Calculated properties

Crystal	System	Functional	Remark	Result
Cl-doped Σ9 (221)[1-10] symmetric tilt grain boundary of fcc Cu	substituting for Cu 0.5 Å from the boundary plane, one solute atom per 0.77 nm²	r2SCAN meta-GGA	this method missed its lab check	segregation energy from substitutional solution in bulk copper (negative when the solute is bound) -0.78 eV
titanium segregated at the Cu(111)∥N-terminated wz-AlN(000-1) coincidence interface	substituting on the most open Cu site, one solute atom per 0.72 nm², matched at 13:9 surface cells, rotated by 13.9°, AlN strained by -2.2% and -2.2%	r2SCAN meta-GGA	not checked against measurements; an idealized interface, with no sites tried inside the AlN	segregation energy from substitutional solution in bulk copper (negative when the solute is bound) -1.25 eV
Cl at the coincidence interface of Cu(111) with cubic (3C) SiC(111) terminated by Si	substituting on the most compressed Cu site, one solute atom per 0.72 nm², matched at 13:9 surface cells, rotated by 13.9°, SiC strained by -1.4% and -1.4%	r2SCAN meta-GGA	not checked against measurements; an idealized interface, with no sites tried inside the SiC	segregation energy from substitutional solution in bulk copper (negative when the solute is bound) -0.08 eV
S at the coincidence interface of Cu(111) with Ru(0001)	substituting for Cu 0.6 Å from the interface plane, one solute atom per 0.72 nm², matched at 13:12 surface cells, rotated by 16.1°, Ru strained by -2.7% and -2.7%	r2SCAN meta-GGA	not checked against measurements; an idealized interface, with no sites tried inside the Ru	segregation energy from substitutional solution in bulk copper (negative when the solute is bound) -0.55 eV
interfacial Si in the coincidence cell of Cu(111) on Ta-terminated trigonal Ta$_2$N(0001)	one solute atom per 0.72 nm², matched at 13:9 surface cells, rotated by 13.9°, Ta2N strained by -1.2% and -1.2%	GGA-PBEsol	not checked against measurements; an idealized interface, with no sites tried inside the Ta2N	impurity segregation energy from substitutional solution in bulk copper, energetically most favourable site (negative if bound) -0.40 eV
In segregant at the O-terminated Cu(111)/SiO$_2$(0001) coincidence interface (SiO$_2$ as α-quartz)	substituting on the most open Cu site, one solute atom per 0.66 nm², matched at 4:1 surface cells, rotated by 0°, SiO2 strained by 2.8% and 2.8%	r2SCAN meta-GGA	not checked against measurements; an idealized interface, with no sites tried inside the SiO2; the solute relaxes over 1 Å off that site	segregation energy from substitutional solution in bulk copper (negative when the solute is bound) -0.91 eV
silicon at the coincidence-lattice interface of copper (111) with the (0001) face of β-phase Si$_3$N$_4$	substituting on the most compressed Cu site, one solute atom per 0.50 nm², matched at 9:1 surface cells, rotated by 0°, Si3N4 strained by -0.3% and -0.3%	r2SCAN meta-GGA	not checked against measurements; an idealized interface, with no sites tried inside the Si3N4	segregation energy from substitutional solution in bulk copper (negative when the solute is bound) -0.04 eV
S segregated to the coincidence interface between Cu(001) and TiN(001)	one solute atom per 0.83 nm², matched at 13:9 surface cells, rotated by 33.7°, TiN strained by 1.5% and 1.5%	GGA-PBEsol	not checked against measurements; an idealized interface, with no sites tried inside the TiN	impurity segregation energy from substitutional solution in bulk copper, energetically most favourable site (negative if bound) -1.32 eV
Ru at the coincidence interface between Cu(111) and bcc Ta(110)	one solute atom per 0.78 nm², matched at 14:10 surface cells, rotated by 10.2°, Ta strained by 3.1% and -2.7%	r2SCAN meta-GGA	not checked against measurements; an idealized interface, with no sites tried inside the Ta	impurity segregation energy from substitutional solution in bulk copper, energetically most favourable site (negative if bound) -1.23 eV
Al at the coincidence interface of Cu(111) with Ta-terminated rock-salt TaN(111)	substituting on the most open Cu site, one solute atom per 0.72 nm², matched at 13:9 surface cells, rotated by 13.9°, TaN strained by -2.3% and -2.3%	r2SCAN meta-GGA	not checked against measurements; an idealized interface, with no sites tried inside the TaN; the partner has distorted	segregation energy from substitutional solution in bulk copper (negative when the solute is bound) -0.19 eV